Calculated properties

Q: What does WC give for Pt8Co (No. 139)?
A: The DOS within ~0.2 eV of EF is 1.417 states/eV per atom, the spin polarization P close to the Fermi level is -32.54 % and the maximum spin magnetic moment on a single atom is 2.114 μB.